Within DFT-HSE06, Sc4Hf3TaN8 (R-3m, No. 166) is found to have a density of states N(E) averaged over approximately E_F ± 0.4 eV of 0.206 states/eV per atom. Within DFT (LDA), a neutral Ta vacancy in TaV2 (P63/mmc) (36-atom cell) is found to have a density of states N(E) averaged over approximately E_F ± 0.4 eV of 1.146 states/eV per atom. Substitutional Zn on the Au site (ZnAu) (6-fold site) in Au7InSn2Sb2 (Fmmm, No. 69) (1-in-14 replacement) was studied in DFT-r2SCAN, where its density of states N(E) averaged over approximately E_F ± 0.4 eV equals 0.404 states/eV per atom. Si substituting for As in La2Pd2PAsO2 (P4mm) (1 in 4) was studied in r²SCAN+SOC, where its density of states N(E) averaged over approximately E_F ± 0.4 eV equals 0.356 states/eV per atom. Within BEEF-vdW, a neutral Pt vacancy in MgPtCu4 (F-43m) (24-atom cell) is found to have a density of states N(E) averaged over approximately E_F ± 0.4 eV of 0.362 states/eV per atom. Within r²SCAN+rVV10, substitutional Ag on the Pd site (AgPd) in SrPdPO5 (C2/c, No. 15) (1-in-4 replacement) (remark: doubtful: a missing or small moment may come from starting with too little spin, or none) is found to have a density of states N(E) averaged over approximately E_F ± 0.4 eV of 0.255 states/eV per atom. Within r²SCAN+rVV10, substitutional Zn on the Al site (ZnAl) in ordered In0.6Al0.4P (C2/m, No. 12) (1-in-6 replacement) is found to have a density of states N(E) averaged over approximately E_F ± 0.4 eV of 0.414 states/eV per atom. Within HISS, a neutral Si-on-P antisite defect (SiP) in Ca2Cu4Si3P (P4mm, No. 99) (simulation box of 40 atoms) is found to have a density of states N(E) averaged over approximately E_F ± 0.4 eV of 0.203 states/eV per atom. Within DFT-PBEsol, substitutional Ga on the Au site (GaAu) in Sr2Pt3AuSi4 (P-4m2, No. 115) (1-in-4 replacement) is found to have a density of states N(E) averaged over approximately E_F ± 0.4 eV of 0.404 states/eV per atom. Within DFT-PBEsol, substitutional Nb on the Y site (NbY) in AlB2-type YB2 (1-in-18 replacement) is found to have a density of states N(E) averaged over approximately E_F ± 0.4 eV of 0.331 states/eV per atom. Within OFR2, substitutional Pb on the Ga site (PbGa) (5-fold site) in La2Pt4NiGa3 (C222, No. 21) (1-in-9 replacement) is found to have a density of states N(E) averaged over approximately E_F ± 0.4 eV of 0.628 states/eV per atom. Substitutional Li on the Co site (LiCo) in TiCoSi (P-62m, No. 189) (1-in-9 replacement) was studied in r²SCAN+rVV10, where its density of states N(E) averaged over approximately E_F ± 0.4 eV equals 0.616 states/eV per atom. Within DFT (LDA), YCo2Si2 (I4/mmm, No. 139) is found to have a density of states N(E) averaged over approximately E_F ± 0.4 eV of 0.643 states/eV per atom. Substitutional Ni on the Fe site (NiFe) (12-fold site) in Fe5GaP (P4/mmm, No. 123) (1-in-20 replacement) was studied in DFT-HSE06, where its density of states N(E) averaged over approximately E_F ± 0.4 eV equals 0.339 states/eV per atom, its spin polarization near E_F equals -15.97 %, its total spin magnetic moment of the cell equals 56.58 μB and its maximum site-projected spin moment equals 3.119 μB. Mg13Ag2 (P-1, No. 2) was studied in MS2, where its density of states N(E) averaged over approximately E_F ± 0.4 eV equals 0.345 states/eV per atom. Within MS-PBEl, Br substituting for S in Zr3S (Cmcm) (1 in 6) is found to have a density of states N(E) averaged over approximately E_F ± 0.4 eV of 0.697 states/eV per atom.